Computed values

Crystal & Space group & Method & Volume per atom [Å^3/atom] \\
\hline
InCrO3 & Pnma & r2SCAN & 10.5 \\